DFT results

| Crystal | Space group | Case | Functional | Remark | Result | lab value |
|---|---|---|---|---|---|---|
| Sc₂PbZrO₆ | Pmn2₁, no. 31 | S substituting for O (SO) (site 1 of 4), 1 in 24 | r2SCAN+rVV10 | doubtful: it includes the strain energy of another functional's geometry | substitutional energy 3.66 eV | - |
| Ba₃SeO₆ | R3̄, no. 148 | Sr substituting for Ba (SrBa) (6-fold site), 1 in 9 | SevenNet-0+D3(BJ) (machine-learned potential) | - | substitutional energy -0.83 eV | - |
| TaSiTe | P4/nmm, no. 129 | atomically thin sheet, 1 layer | r2SCAN+rVV10 | doubtful: it includes the strain energy of another functional's geometry | E_f -0.37 eV atom⁻¹ | - |
| Sr₂Sb₂Te(1 0 1) | I4/mmm, no. 139 | 4.2 Å film | SevenNet-l3i5 (machine-learned potential) | - | surface formation energy 0.22 J m-2 | - |
| TaNb₂W₈ | C2/m, no. 12 | - | N12 | - | mean density of states in a window of roughly ±0.4 eV centred on EF 0.450 states/eV per atom | - |
| V₂HfMoO₈ | Cmm2, no. 35 | - | DFT-PBEsol | - | a-axis length 6.555 Å; cell parameter along the b axis 6.674 Å; cell parameter along the c axis 5.846 Å; mass per unit volume 6.549 g cm⁻³; ⟨dNN⟩ 1.942 Å; shortest nearest-neighbor distance 1.902 Å | - |
| V₃Ru₂Fe₂(0001) | R3̄m, no. 166 | 17.7 Å film | DFT-r2SCAN | doubtful | work function 4.17 eV | - |
| La3Pd5Si | C2/m | Ni substituting for Pd (12-fold site), 1 in 20 | DFT-PBEsol | - | substitutional energy 0.91 eV | - |
| Fe₄Pd₄Ni(0 0 1) | I4/mmm, no. 139 | 7.2 Å film | DFT-PBEsol | - | magnetic moment 1.55 μB per atom | - |
| VFePt₂ | P4/mmm, no. 123 | neutral antisite vanadium on the Fe sublattice, 32-atom cell, from the pure elements | DFT-r2SCAN | doubtful | ΔEf -0.35 eV | - |
| Nb4Cu3 | Cmmm | - | optPBE-vdW | - | mean density of states in a window of roughly ±0.4 eV centred on EF 0.916 states/eV per atom | - |
| YOs₂Si₂(1 0 0) | I4/mmm, no. 139 | 4.1 Å film | DFT (LDA) | - | mean density of states in a window of roughly ±0.2 eV centred on EF 1.002 states/eV per atom | - |
| IrAl₂(101̄0) | P6̄2m, no. 189 | 18.4 Å film | PET-OMAD-S (machine-learned potential) | - | surface formation energy 1.90 J m-2 | - |
| HfZrTa2Si2 | I4mm | - | rev-vdW-DF2 | - | mean density of states in a window of roughly ±0.2 eV centred on EF 0.497 states/eV per atom | - |
| RbPdF₆(112̄0) | R3̄m, no. 166 | 11.6 Å film | DFT-r2SCAN | - | mean density of states in a window of roughly ±0.2 eV centred on EF 1.472 states/eV per atom | - |
| In₆Al₂N₅P₃ | Cm, no. 8 | neutral P monovacancy (VP) (site 2 of 3), 32-atom cell | DFT-HSE06 | - | mean density of states in a window of roughly ±0.4 eV centred on EF 0.099 states/eV per atom | - |
| Sc₄IrCoNi₂ | R3̄m, no. 166 | - | DFT-r2SCAN | - | a-axis length 4.462 Å; cell parameter along the c axis 21.85 Å | - |
| Hf3Zr3CN5 | P3m1 | neutral N vacancy (site 5 of 5), 36-atom cell | DFT-PBEsol | - | mean density of states in a window of roughly ±0.4 eV centred on EF 0.269 states/eV per atom | - |
| Ba₂SrAg₂ | P4/mbm, no. 127 | neutral antisite Sr on the Ba sublattice (SrBa), 30-atom cell, from the pure elements | MACE-MPA-0 (machine-learned potential) | - | ΔEf -0.04 eV | - |
| Co5Pt3Pd2 | P4/mmm | Au substituting for Co (next to 4 Co, 4 Pd and 4 Pt), 10% Au | DFT (LDA) | - | mean density of states in a window of roughly ±0.4 eV centred on EF 1.319 states/eV per atom; spin polarization near EF -59.64 %; net spin magnetisation per cell 20.01 μB; maximum spin magnetic moment on a single atom 1.883 μB | - |
| Sr₂IrCd₂ | C2/m, no. 12 | - | r2SCAN+SOC | - | mean density of states in a window of roughly ±0.4 eV centred on EF 0.502 states/eV per atom | - |
| Zn₂In₃AlO₈ | R3̄m, no. 166 | Pb substituting for In (PbIn), 1 in 6 | DFT-HSE06 | doubtful | net spin magnetisation per cell 0.500 μB; maximum spin magnetic moment on a single atom 0.108 μB | - |
| chalcopyrite silver indium disulfide | I4̄2d, no. 122 | P substituting for In (PIn), 1 in 8 | DFT-HSE06 | - | computed largest energy gap near the Fermi level 1.142 eV; computed HOMO-LUMO gap 1.142 eV | undoped AgInS2 (chalcopyrite, I-42d): band gap = 1.9 eV (298 K, low-temperature form) |
| ScOBr | - | neutral O vacancy in a sheet, 24-atom cell | DFT (LDA) | - | EA 4.45 eV | - |
| AuAg₂In | I4̄m2, no. 119 | Sn substituting for In (SnIn), 1 in 8 | DFT-HSE06 | - | substitutional energy 0.32 eV | - |
| D019 trititanium aluminide | - | Re substituting for Al (ReAl), 1 in 6 | DFT-HSE06 | doubtful: it includes the strain energy of another functional's geometry | substitutional energy 1.53 eV | - |
| BaLaCuS₂Se | Cmcm, no. 63 | neutral Ba monovacancy (VBa), 36-atom cell | r2SCAN+D3(BJ)-ATM | doubtful: the moment doesn't fit the electron count, so bands are partly filled on this k-mesh | computed largest energy gap near the Fermi level 1.771 eV; computed HOMO-LUMO gap 0.000 eV | - |
| trivanadium tetrasulfide | C2/m, no. 12 | - | LDA (VWN) | - | computed Eg 0.00 eV | - |
| Ba₂YO₃F | P4/nmm, no. 129 | - | HISS | - | computed largest energy gap near the Fermi level 5.648 eV; computed HOMO-LUMO gap 5.648 eV | - |
| CoCu₂(0 0 1) | I4/mmm, no. 139 | 11.0 Å film | DFT-PBEsol | - | magnetic moment 0.52 μB per atom | - |
| TiPt₂Al₄ | R3̄m, no. 166 | - | HSE12s | - | mean density of states in a window of roughly ±0.2 eV centred on EF 0.296 states/eV per atom; spin polarization near EF 27.74 %; maximum spin magnetic moment on a single atom 1.201 μB | - |
| CaAuSb(101̄0) | P6₃mc, no. 186 | 16.1 Å film | DFT-HSE06 | - | valence band maximum below the vacuum level 4.17 eV | - |